compound  system  functional  remark  result
NH₂-terminated α-cristobalite SiO₂(101) at 4.9 NH₂ nm⁻²  etch step (*O)3SiF + HF(g) + H2O(g) → (*O)2SiF2 + *OH + H2O(g) (HF breaking the Si-O back bond, with H2O as the proton's relay), 1.63 nm² surface cell  r²SCAN+rVV10  this method missed its lab check on barriers; the surface is metastable, as it has a lower form  ETS (relative to separated reactants) 0.05 eV; Ea,rev (from adsorbed products) 0.54 eV
amorphous Y2Si2O7  reaction Si-O + HF → Si-F + H-O of one molecule with one Si-O bond, at one 1.57 Å bond picked for a low transition state, with the attacked Si bonded to 4 O, and the leaving O to 1 Si and 2 Y at angles of 125° and 140° to the bond  r²SCAN on r²SCAN+rVV10 geometries  barely checked against measurements; a learned potential made the glass; other bonds change too; probably about 0.2 eV too low, to judge by coupled cluster on molecules; the search is unsure in glasses with a metal; the highest of 2 saddles; the attacked bond doesn't fully break  TS energy (relative to the isolated molecule and bare glass) 0.15 eV
amorphous Hf2Si2O5N2  reaction Hf-N + H2 → Hf-H + H-N of one molecule with one Hf-N bond, at one 2.46 Å bond picked as typical, with the attacked Hf bonded to 5 O and 3 N, and the leaving N to 1 Si and 3 Hf at angles of 94°, 94° and 127° to the bond  PBE0-D3(BJ) on r²SCAN+rVV10 geometries  barely checked against measurements; a learned potential made the glass; probably about 0.2 eV too low, to judge by coupled cluster on molecules; the search is unsure in glasses with a metal; a higher saddle may lie on the way  TS energy (relative to the isolated molecule and bare glass) 1.99 eV; energy barrier relative to the most stable pre-reaction complex at the bond 1.07 eV
β-Si₃N₄(0001) surface with 6.0 NH₂/nm² and 6.0 NH/nm²  reaction N-SiHCl2* + NH2 → N-SiHCl(NH2)* + Cl (ligand's substitution by a radical; following N-H* + SiHCl3 → N-SiHCl2* + HCl; the grafted Si is bonded to one NH of the surface), 1.50 nm² surface cell  HSE06-D3(BJ)//r²SCAN+rVV10  not checked against measurements; a barrierless path may exist; a higher saddle may lie on the way; a lower path may exist  TS energy vs. separated reactants 0.18 eV
non-crystalline SiCN hydrogenated to 21 at.% H (cell formula Si₄₆N₃₂C₂₆H₂₈)  reaction Si-C + H2 → Si-H + H-C of one molecule with one Si-C bond, mean of representative bonds, n = 3  rev-vdW-DF2 on r²SCAN+rVV10 geometries  barely checked against measurements; the glass is a bond-switching model; this glass's gap and easiest reactions may be those of defects; probably about 0.2 eV too low, to judge by coupled cluster on molecules  TS energy (relative to the isolated molecule and bare glass) 2.74 eV; energy barrier relative to the most stable pre-reaction complex at the bond 2.65 eV
(2×1)-reconstructed Si(100) carrying one Cl on every dimer atom  etch step (*Si)2SiCl2 + Br(g) → (*Si)SiBrCl2 + *Si• (Br• breaking the Si-Si back bond; once the site has reacted with 1 Cl2), 1.18 nm² surface cell  HSE06-D3(BJ)//r²SCAN+rVV10 with a ωB97M-V cluster correction  r2SCAN+rVV10 missed its lab check on barriers; includes the strain of a crowded layer; semilocal DFT tends to lower or remove radicals' barriers; the path was followed in a higher electronic state; without the halogen atom's spin-orbit coupling  ETS relative to the separated reactants 0.05 eV
amorphous SiOCN (hydrogen content 11 at.%, cell composition Si₄₀O₄₀N₁₈C₁₀H₁₄)  reaction Si-N + HBr → Si-Br + H-N of one molecule with one Si-N bond, one 1.69 Å Si-N bond singled out for a low TS, attacked Si center bearing 2 O and 2 N, outgoing N attached to 1 H and 2 Si with its other bonds 117° and 135° from the one that breaks  PBE0-D3(BJ) on r²SCAN+rVV10 geometries  barely checked against measurements; the glass is a bond-switching model; probably about 0.2 eV too low, to judge by coupled cluster on molecules; the highest of 2 saddles; the attacked bond doesn't fully break  TS energy (relative to the isolated molecule and bare glass) -0.02 eV; energy barrier relative to the most stable pre-reaction complex at the bond 0.50 eV
amorphous-phase Zn₂SiO₄  reaction Zn-O + H2 → Zn-H + H-O of one molecule with one Zn-O bond, for one 3.36 Å bond chosen for a low-energy transition state, attacked Zn bonded to 3 O, leaving O bonded to 1 Si and 2 Zn at 65°, 113° and 139° to that bond  r²SCAN+rVV10  barely checked against measurements; a learned potential made the glass; other bonds change too; probably about 0.2 eV too low, to judge by coupled cluster on molecules; the search is unsure in glasses with a metal; reducing the cations instead may be far more favourable; the attacked bond doesn't fully break; a higher saddle may lie on the way; counted from a lower form of the glass  TS energy (relative to the isolated molecule and bare glass) 0.00 eV
amorphous Nb2O5  reaction Nb-O + H2 → Nb-H + H-O of one molecule with one Nb-O bond, at one 1.89 Å bond picked as typical, with the attacked Nb bonded to 7 O, and the leaving O to 2 Nb at an angle of 139° to the bond  r²SCAN+rVV10  barely checked against measurements; a learned potential made the glass; other bonds change too; probably about 0.2 eV too low, to judge by coupled cluster on molecules; the search is unsure in glasses with a metal; reducing the cations instead may be far more favourable; the attacked bond doesn't fully break  TS energy (relative to the isolated molecule and bare glass) 1.91 eV; energy barrier relative to the most stable pre-reaction complex at the bond 1.88 eV
H-free amorphous silicon oxycarbide with 9 at.% C (Si₄₂C₁₀O₆₄ model)  reaction Si-C + HBr → Si-Br + H-C of one molecule with one Si-C bond, Si–C site (1.97 Å, chosen for a low product energy): attacked Si bonded to 3 O, 1 C, leaving C to 4 Si, angles 100°, 110°, 111° relative to the bond  PBE0-D3(BJ) on r²SCAN+rVV10 geometries  barely checked against measurements; the glass is a bond-switching model; other bonds change too; probably about 0.2 eV too low, to judge by coupled cluster on molecules; the highest of 2 saddles; a higher saddle may lie on the way  TS energy (relative to the isolated molecule and bare glass) 1.31 eV; energy barrier relative to the most stable pre-reaction complex at the bond 1.79 eV
amorphous-phase GeS₂  reaction Ge-S + NH3 → Ge-NH2 + H-S of one molecule with one Ge-S bond, for one 2.15 Å Ge–S bond chosen for its low-energy transition state, attacked Ge coordinated by 3 S, leaving S by 2 Ge, Ge–S–Ge angle 105°  r²SCAN+rVV10  barely checked against measurements; a learned potential made the glass; probably about 0.2 eV too low, to judge by coupled cluster on molecules; the highest of 2 saddles  TS energy (relative to the isolated molecule and bare glass) -0.29 eV; energy barrier relative to the most stable pre-reaction complex at the bond 1.67 eV
amorphous In2O3  reaction In-O + NH3 → In-NH2 + H-O of one molecule with one In-O bond, at one 2.15 Å bond picked as typical, with the attacked In bonded to 5 O, and the leaving O to 4 In at angles of 99°, 102° and 107° to the bond  PBE0-D3(BJ) on r²SCAN+rVV10 geometries  barely checked against measurements; a learned potential made the glass; other bonds change too; probably about 0.2 eV too low, to judge by coupled cluster on molecules; the search is unsure in glasses with a metal; the attacked bond doesn't fully break  TS energy (relative to the isolated molecule and bare glass) 2.08 eV